Simulation summary

crystal & case & functional & remark & result \\
\hline
α-cristobalite SiO$_{2}$(101) terminated by 4.9 non-geminal single silanol groups per nm² & reaction O-SiMe3* + Zr(NMe2)4 → O-Zr(NMe2)3* + SiMe3(NMe2) (inhibitor's displacement; following O-H* + SiMe3(NMe2) → O-SiMe3* + HNMe2; the grafted Si is bonded to one O of the surface), lateral cell area of 1.63 nm² & r²SCAN+rVV10 & other bonds change too & ΔZPE of reaction (separated reactants → separated products) 0.02 eV \\
dimer-reconstructed Si(100)-(2×1) surface with each dimer atom capped by one Cl & etch step (*Si)2SiCl2 + F(g) → (*Si)SiCl2F + *Si• (F• breaking the Si-Si back bond; once the site has reacted with 1 Cl2), A = 1.18 nm² per surface cell & r²SCAN+rVV10 & includes the strain of a crowded layer; the path was followed in a higher electronic state & zero-point contribution to the reaction energy, referenced to the separated reactants and taken to the product 0.07 eV \\